optB88-vdW//rev-vdW-DF2 gives the reaction MoI4* → MoI3* + I* on Mo(110) precovered with 3.6 C2H5 per nm² (1.12 nm² cell) (remark: the same calculation in rev-vdW-DF2 missed its lab check on clean surfaces' barriers; an adsorbed state may be short-lived; it may split as it lands; the barrier may be too high, as the path starts above the reactants' lowest state; the saddle has no imaginary mode on a rigid slab; the layer rearranges into a higher form than its reference, and a lower one may exist) a forward barrier E<sub>a</sub>,fwd, referenced to the adsorbed reactant of 0.22 eV.
rev-vdW-DF2 predicts that the reaction HCOOH* → HCOO* + H* on Ru(10-15) precovered with 1.2 dmpd per nm² (1.69 nm² cell, dmpd: 2,4-dimethylpentadienyl) (remark: this method missed its lab check on clean surfaces' barriers) has a forward barrier E<sub>a</sub>,fwd, referenced to the adsorbed reactant of 0.35 eV and a reverse E<sub>a</sub> relative to isolated adsorbed products of 1.61 eV.
RPBE//rev-vdW-DF2 gives the step Al(CH<sub>3</sub>)<sub>2</sub>I* → Al(CH<sub>3</sub>)I* + CH<sub>3</sub>* on the (001) surface of η2-CuAl (b < c < a) with Al/Cu termination a forward barrier E<sub>a</sub>,fwd, referenced to the adsorbed reactant of 0.15 eV and an apparent activation barrier, referenced to the gas-phase reactant of -0.62 eV.
optB88-vdW//rev-vdW-DF2 gives the reaction Rh(Me-amd)(CO)2* → Rh(CO)2* + Me-amd* on Rh(111) precovered with 7.6 CO per nm² (1.57 nm² cell, Me-amd: N,N'-dimethylacetamidinate) (remark: the same calculation in rev-vdW-DF2 missed its lab check on clean surfaces' barriers) a forward barrier E<sub>a</sub>,fwd, referenced to the adsorbed reactant of 0.31 eV.
rev-vdW-DF2 gives IrH(PF<sub>3</sub>)<sub>4</sub>* → Ir(PF<sub>3</sub>)<sub>4</sub>* + H* on Ir(111) already carrying 5.0 × 10¹⁴ O adatoms/cm² (1.61 nm² cell) (remark: this method missed its lab check on clean surfaces' barriers; the saddle is mainly another motion than the bond's breaking) a forward barrier E<sub>a</sub>,fwd, referenced to the adsorbed reactant of 0.51 eV.
r²SCAN+rVV10//rev-vdW-DF2 predicts that the reaction Ru(tmm)(CO)2* → Ru(tmm)(CO)* + CO* on Al/Ru-terminated RuAl(110) (tmm: trimethylenemethane) (remark: the same calculation in rev-vdW-DF2 missed its lab check; the slab's lower magnetic state isn't used) has a forward barrier E<sub>a</sub>,fwd, referenced to the adsorbed reactant of 0.29 eV.
optB88-vdW//rev-vdW-DF2 predicts that the reaction Ni(iPr-dad)2* → Ni(iPr-dad)* + iPr-dad* on Ni/Si-terminated NiSi(111) precovered with 2.6 H per nm² (1.54 nm² cell, iPr-dad: 1,4-diisopropyl-1,4-diazabutadiene) (remark: the same calculation in rev-vdW-DF2 missed its lab check on clean surfaces' barriers; the layer rearranges into a higher form than its reference, and a lower one may exist; DFT didn't follow the whole path; the saddle is mainly another motion than the bond's breaking) has a forward barrier E<sub>a</sub>,fwd, referenced to the adsorbed reactant of 1.01 eV.
optB88-vdW//rev-vdW-DF2 predicts that the reaction Ni(CH2CHCH)(Cp)* → Ni(Cp)* + CH2CHCH* on Al-terminated NiAl(100) (remark: the same calculation in rev-vdW-DF2 missed its lab check; an earlier saddle may be higher) has a forward barrier E<sub>a</sub>,fwd, referenced to the adsorbed reactant of 0.17 eV.
rev-vdW-DF2 predicts that the reaction Hf(CpH)Cl* → HfCl* + CpH* on Hf/N-terminated HfN(100) (remark: this method missed its lab check; DFT didn't follow the whole path) has a forward barrier E<sub>a</sub>,fwd, referenced to the adsorbed reactant of 1.49 eV.